Computed values

formula & space group & case & functional & ⁶⁹Ga quadrupole coupling constant [MHz] & site spin magnetisation (Voronoi-cell integration) [electrons] \\
\hline
wurtzite GaN & P63mc & F on N's site next to Fe on Ga's site, charge +1, spin 2, about Cs symmetry, nucleus: Ga with 4 N at 1.94 to 1.95 Å, 3.01 Å from the atom with the most spin, mean of 2 alike & r2SCAN on HSE06 geometries & -2.66 & 0.009 \\